| Compound | Space group | Functional | Result |
|---|---|---|---|
| Y8SiTe4Se3 | R-3m | r2SCAN+rVV10 | worst-axis resistivity scaling figure of merit ρ_0 × λ 44.2 ×10⁻¹⁶ Ω m² |
| ScTiCoRh | P4mm | DFT-r2SCAN | worst-axis resistivity scaling figure of merit ρ_0 × λ 19.1 ×10⁻¹⁶ Ω m²; degree of transport spin polarisation 76 % |
| CaTiRuO6 (calcium titanium ruthenium oxide) | P-3 | DFT-r2SCAN | worst-axis resistivity scaling figure of merit ρ_0 × λ 90.5 ×10⁻¹⁶ Ω m²; degree of transport spin polarisation 100 % |
| Ca3Cu7Si4 (calcium copper silicide) | C2/m | DFT-r2SCAN | worst-axis resistivity scaling figure of merit ρ_0 × λ 39.0 ×10⁻¹⁶ Ω m² |
| Hf-Zn-Al compound Hf4Zn2Al5 | P2/m | DFT-r2SCAN | worst-axis resistivity scaling figure of merit ρ_0 × λ 39.5 ×10⁻¹⁶ Ω m² |
| Rh3P2 | P-4m2 | DFT-r2SCAN | worst-axis resistivity scaling figure of merit ρ_0 × λ 16.5 ×10⁻¹⁶ Ω m² |
| Lu-Sc-In compound LuScIn | P63/mmc | DFT-r2SCAN | worst-axis resistivity scaling figure of merit ρ_0 × λ 21.9 ×10⁻¹⁶ Ω m²; degree of transport spin polarisation 24 % |
| Mg-Rh-Pd compound MgRhPd14 | Amm2 | DFT-r2SCAN | worst-axis resistivity scaling figure of merit ρ_0 × λ 13.8 ×10⁻¹⁶ Ω m²; degree of transport spin polarisation 25 % |
| TiFe4P2 | P42/mnm | DFT-r2SCAN | worst-axis resistivity scaling figure of merit ρ_0 × λ 16.5 ×10⁻¹⁶ Ω m²; degree of transport spin polarisation 32 % |
| Zr-Ti compound Zr8Ti | I4/mmm | DFT-r2SCAN | worst-axis resistivity scaling figure of merit ρ_0 × λ 8.69 ×10⁻¹⁶ Ω m² |
| La6Pt3C (lanthanum platinum carbide) | P21/c | DFT-r2SCAN | worst-axis resistivity scaling figure of merit ρ_0 × λ 49.5 ×10⁻¹⁶ Ω m² |
| Ba-Rh-Ga compound BaRh2Ga | R-3m | DFT-r2SCAN | worst-axis resistivity scaling figure of merit ρ_0 × λ 69.1 ×10⁻¹⁶ Ω m² |
| V-Mo-Ru compound V4Mo3Ru | P4/mmm | DFT-r2SCAN | worst-axis resistivity scaling figure of merit ρ_0 × λ 10.2 ×10⁻¹⁶ Ω m² |
| Zr3CuO (zirconium copper oxide) | Cmcm | DFT-r2SCAN | worst-axis resistivity scaling figure of merit ρ_0 × λ 29.6 ×10⁻¹⁶ Ω m² |
| CaHfSe3 | P63/mmc | r2SCAN+rVV10 | worst-axis resistivity scaling figure of merit ρ_0 × λ 436 ×10⁻¹⁶ Ω m² |
| Rh-Pd-In compound RhPd5In2 | Pbam | DFT-r2SCAN | worst-axis resistivity scaling figure of merit ρ_0 × λ 13.9 ×10⁻¹⁶ Ω m² |